First-principles data

| formula | system | method | remark | result |
|---|---|---|---|---|
| amorphous WO3 with 4.1 OH per nm² (a model of tungsten's native oxide) | MoO2Cl2 adsorbed on a full inhibitor layer of (dimethylamino)trimethylsilane (bound by SiMe3(NMe2) + H* → SiC3H9* + C2H7N; 2.7 per nm²), 1.46 nm² cell, gas at 10 Pa | transition-state theory on HSE06-D3(BJ)//r2SCAN+rVV10 | not checked against measurements; one patch of a glass that a learned potential made; with estimated vibrations | log10 of the equilibrium fractional coverage by the intact molecule at 400 °C, ignoring reactions -9.2 |
| gas-phase dissociative electron attachment e⁻ + HfCp(OMe)2 → Hf(OMe)2⁻ + Cp | - | PBE0-D3(BJ)//ωB97X-D3(BJ) | not checked against measurements | thermodynamic energy threshold E_thr at 0 K 3.99 eV |